Computed values

α-Al2O3(0001) (hydroxylated, bridging OH: 15.3 nm⁻²), band of the bend of CH bonded to two C and Hf (mixed with the C-C stretch of CH bonded to two C and Hf; the highest in wavenumber of 8 such; one mode per cell) at the reacting site after the step O-H* + Hf(MeCp)2Me(OMe) → O-Hf(MeCp)2(OMe)* + CH4, lateral cell size 1.4 nm² by rev-vdW-DF2 (remark: such values missed their lab check in r2SCAN+rVV10; the product may have lower forms) => ν̃_harm 1407 cm^-1
cubic magnesia (MgO) (#225), C substituting for O (CO), charge -2, Oh symmetry, local vibrational mode: the only one, 3-fold degenerate by RPBE at r2SCAN's lattice (remark: its lab check passed, but had no case like this) => ν_harm 782 cm^-1
β-Si3N4(0001) with 6.0 NH2/nm² and 6.0 NH/nm², band of the scissor of NH2 bonded to Si (6 modes per cell) at the reacting site after the step N-H* + MoF6 → N-MoF5* + HF, lateral cell size 1.5 nm² by rev-vdW-DF2 (remark: such values missed their lab check in r2SCAN+rVV10; the product may have lower forms) => harmonic freq. (intensity-weighted avg.) 1502 cm^-1
AlN(10-10) slab with a single H adsorbed on every top-layer N and a single NH2 on every top-layer Al, band of the antisymmetric N-H stretch of NH2 bonded to Al and Hf (one mode per cell) at the reacting site after the step N-H* + HfCl4 → N-HfCl3* + HCl, lateral cell size 0.9 nm² by HSE06-D3(BJ) (remark: the product may have lower forms) => ν̃_harm 3535 cm^-1
monoclinic ZrO2 (P21/c), C on O's site next to Mg on Zr's site, charge +4, at a 3-fold site of O, C1 symmetry, local vibrational mode: the 3rd highest of 3, mostly of atoms other than the defect's C by HSE06 at r2SCAN's lattice (remark: its lab check passed, but had no case like this) => ν_harm 1127 cm^-1
hydroxylated (-111) surface of monoclinic HfO2 with 2.3 terminal OH/nm² and 2.3 bridging OH/nm², band of the Hf-Cl stretch of Cl bonded to Hf (one mode per cell) at the reacting site before the step (O)2HfCl2* + H2O → (O)2HfCl(OH)* + HCl (earlier: HfCl4 binds at O-H and loses Cl as HCl, then the grafted group loses Cl as HCl to another O-H), lateral cell size 1.3 nm² by PBEsol (remark: such values missed their lab check in r2SCAN+rVV10) => ν̃_harm 366 cm^-1
gaseous BCl2I, name: dichloroiodoborane by ωB97X-D3(BJ) => vibrational wavenumber in the harmonic approximation (mode 1 out of 6, lowest first) 183 cm^-1, vibrational wavenumber in the harmonic approximation (mode 2 out of 6, lowest first) 203 cm^-1, vibrational wavenumber in the harmonic approximation (mode 3 out of 6, lowest first) 389 cm^-1, vibrational wavenumber in the harmonic approximation (mode 4 out of 6, lowest first) 410 cm^-1, vibrational wavenumber in the harmonic approximation (mode 5 out of 6, lowest first) 871 cm^-1, vibrational wavenumber in the harmonic approximation (mode 6 out of 6, lowest first) 982 cm^-1
low-cristobalite SiO2(101) (single-silanol coverage: 4.9 nm⁻²), band of the Si-O stretch of OH bonded to Si (mixed with the bend of OH bonded to Si; motion of the slab's own bonds; 5 modes per cell) at the reacting site before the step O-H* + HfBr4 → O-HfBr3* + HBr, lateral cell size 1.6 nm² by PBEsol (remark: such values missed their lab check in r2SCAN+rVV10) => harmonic freq. (intensity-weighted avg.) 905 cm^-1
gaseous NHBr2⁻, doublet, in loosely held pieces, anion of: dibromoamine by ωB97X-D3(BJ) => vibrational wavenumber in the harmonic approximation (mode 1 out of 6, lowest first) 48 cm^-1, vibrational wavenumber in the harmonic approximation (mode 2 out of 6, lowest first) 186 cm^-1, vibrational wavenumber in the harmonic approximation (mode 3 out of 6, lowest first) 481 cm^-1, vibrational wavenumber in the harmonic approximation (mode 4 out of 6, lowest first) 666 cm^-1, vibrational wavenumber in the harmonic approximation (mode 5 out of 6, lowest first) 1332 cm^-1, vibrational wavenumber in the harmonic approximation (mode 6 out of 6, lowest first) 3069 cm^-1
gaseous CaF2, name: calcium difluoride by ωB97X-D3(BJ) => vibrational wavenumber in the harmonic approximation (mode 1 out of 3, lowest first) 61 cm^-1, vibrational wavenumber in the harmonic approximation (mode 2 out of 3, lowest first) 502 cm^-1, vibrational wavenumber in the harmonic approximation (mode 3 out of 3, lowest first) 594 cm^-1
diamond cubic silicon (#227), In-B pair (InSi–BSi), charge -1, C3v symmetry, local vibrational mode: the only one, 2-fold degenerate by HSE06 at r2SCAN's lattice => vibrational wavenumber in the harmonic approximation using a cell with 64 sites and a single k point 663 cm^-1
clean Si0.75Ge0.25(001)-2×1, band of the antisymmetric Si-Cl stretch of Cl bonded to Si (one mode per cell) at the reacting site after the step SiH2Cl2(g) → SiHCl2* + H* (at the two atoms of one dimer (bare Si and bare Si)), lateral cell size 2.4 nm² by r2SCAN+rVV10 (remark: the product may have lower forms) => ν̃_harm 564 cm^-1
4H-SiC (P63mc), C on Si's site next to C on Si's site, 4H polytype, charge +2, C1 symmetry, local vibrational mode: the 2nd highest of 4 found about its light atoms by HSE06 at r2SCAN's lattice (remark: the structure may be metastable in r2SCAN; the structure changed as it relaxed; further local modes may be missing; may lie within the host's longitudinal optical band) => ν_harm 1044 cm^-1
Ge(110) slab with H atoms on the remaining surface sites, band of the Ge-H stretch of GeH bonded to three Ge (mixed with the Si-H stretch of SiH bonded to Ge; one mode per cell) at the reacting site after the step SiH3* → SiH* + H2(g) (at two bonded surface atoms (Ge-SiH3 and Ge-H)), lateral cell size 1.4 nm² by r2SCAN+rVV10 (remark: the product may have lower forms) => ν̃_harm 2087 cm^-1, ν_anh (Morse estimate) 2007 cm^-1, harmonic wavenumber after deuteration (H → D) 1493 cm^-1
gaseous W(OH)⁻, quintet, anion of: hydroxotungsten by ωB97X-D3(BJ) => vibrational wavenumber in the harmonic approximation (mode 1 out of 3, lowest first) 554 cm^-1, vibrational wavenumber in the harmonic approximation (mode 2 out of 3, lowest first) 673 cm^-1, vibrational wavenumber in the harmonic approximation (mode 3 out of 3, lowest first) 3797 cm^-1
B4 zinc(II) oxide, H-Sn pair (H_i–Sn_Zn), charge +1, Cs symmetry, local vibrational mode: the 2nd highest of 4, a bend or wag of H across its bond to O by r²SCAN => ν_harm 909 cm^-1, harmonic vibrational frequency of the deuterated defect (H → D) 673 cm^-1, harmonic wavenumber after ¹⁶O → ¹⁸O isotopic substitution of one oxygen atom 0.97 Å from the defect's hydrogen 907 cm^-1